DFT results

1. ScGa<sub>2</sub>Sn in #123: DFT-r2SCAN magnitude of C<sub>Q</sub>(Ga) 25.2 MHz, highest ν<sub>NQR</sub>(Ga) 12.7 MHz, EFG tensor eigenvalue V<sub>zz</sub> for Sn 14.5 ×10²¹ V/m², EFG asymmetry (Sn) 0.00
2. Sc4MgCo in F-43m: DFT-r2SCAN magnitude of C<sub>Q</sub>(Co) 71.6 MHz, highest ν<sub>NQR</sub>(Co) 15.3 MHz
3. PbSnH<sub>2</sub>Cl<sub>8</sub> in #12: r2SCAN+rVV10 magnitude of C<sub>Q</sub>(H) 0.113 MHz, highest ν<sub>NQR</sub>(H) 0.086 MHz
4. ZnMnAlS<sub>4</sub> in #74: DFT-r2SCAN magnitude of C<sub>Q</sub>(Mn) 11.0 MHz, highest ν<sub>NQR</sub>(Mn) 3.28 MHz, EFG tensor eigenvalue V<sub>zz</sub> for Al -0.65 ×10²¹ V/m², EFG asymmetry (Al) 0.48, magnitude of C<sub>Q</sub>(Al) 2.29 MHz, highest ν<sub>NQR</sub>(Al) 0.659 MHz